- NaAgSe in P4/nmm, No. 129, +0.75% biaxial strain in the (001) plane: PBE (remark: doubtful: the pseudopotential, basis or grid may have caused an error) wavenumber of the lowest-lying optical phonon at the Brillouin zone centre (negative if imaginary) 56.83 1/cm
- Mn2FeNi5 in Pmmm, No. 47: PET-OMat-S (machine-learned potential) wavenumber of the lowest-lying optical phonon at the Brillouin zone centre (negative if imaginary) 145.3 1/cm
- InGaAl2Sb4 in Amm2: PBEsol wavenumber of the lowest-lying optical phonon at the Brillouin zone centre (negative if imaginary) 30.89 1/cm
- SnSi5 in Imm2, at 1.5 GPa: MACE-MPA-0 (machine-learned potential) wavenumber of the lowest-lying optical phonon at the Brillouin zone centre (negative if imaginary) 103.3 1/cm
- K3Ta2NbO9 in P4/mmm, No. 123: SevenNet-l3i5 (machine-learned potential) wavenumber of the lowest-lying optical phonon at the Brillouin zone centre (negative if imaginary) -170.0 1/cm
- CdHgSeTe in R3m, No. 160, at 1 GPa: Stillinger-Weber (force field) wavenumber of the lowest-lying optical phonon at the Brillouin zone centre (negative if imaginary) 52.25 1/cm
- ordered Ga0.5Al0.5As in R3m, No. 160, -2.4% biaxial strain in the (0001) plane: PBEsol wavenumber of the lowest-lying optical phonon at the Brillouin zone centre (negative if imaginary) 52.72 1/cm
- ordered Ge0.75Si0.25 in P-3m1, No. 164, +2% biaxial strain in the (11-20) plane: PET-OMAD-S (machine-learned potential) wavenumber of the lowest-lying optical phonon at the Brillouin zone centre (negative if imaginary) 50.36 1/cm